[rev-vdW-DF2] Rh(EtCp)(chd) adsorbed on Rh(211) precovered with 7.9 O per nm², 1.78 nm² cell, chd: 1,3-cyclohexadiene (remark: the layer rearranges into a higher form than its reference, and a lower one may exist; an adsorbate's ring lies on the surface, and has nearly left its metal): shortest bond from adsorbate Rh to surface Rh = 2.71 Å, minimum adsorbate–surface C–Rh distance = 2.14 Å, maximum C-C bond length within the adsorbate = 1.54 Å, r_max(Rh–C), adsorbate-internal bonds = 2.29 Å